Calculated properties

## RuSi (Pm-3m), interstitial He, under 1 bar of He, if no compound forms
PBEsol on rescaled r²SCAN geometries results
remark: not checked against measurements
log₁₀ solubility of He (He/host atomic ratio) at 100 °C: -86.7
log₁₀ solubility of He (He/host atomic ratio) at 400 °C: -50.7
log₁₀ solubility of He (He/host atomic ratio) at 800 °C: -34.0

## hafnium nitride (No. 225), He interstitial, under 1 bar of He, if no compound forms
r²SCAN+rVV10 on rescaled r²SCAN geometries results
remark: not checked against measurements
log₁₀ solubility of He (He/host atomic ratio) at 100 °C: -66.2
log₁₀ solubility of He (He/host atomic ratio) at 400 °C: -39.6
log₁₀ solubility of He (He/host atomic ratio) at 800 °C: -27.3

## rhodium aluminide (No. 221), He interstitial, under 1 bar of He, if no compound forms
r²SCAN results
remark: not checked against measurements
log₁₀ solubility of He (He/host atomic ratio) at 100 °C: -81.3
log₁₀ solubility of He (He/host atomic ratio) at 400 °C: -47.5
log₁₀ solubility of He (He/host atomic ratio) at 800 °C: -31.8

## aluminum (No. 225), He interstitial, under 1 bar of He, if no compound forms
r²SCAN+rVV10 on rescaled r²SCAN geometries results
remark: not checked against measurements
log₁₀ solubility of He (He/host atomic ratio) at 100 °C: -58.0
log₁₀ solubility of He (He/host atomic ratio) at 400 °C: -34.6
log₁₀ solubility of He (He/host atomic ratio) at 800 °C: -23.7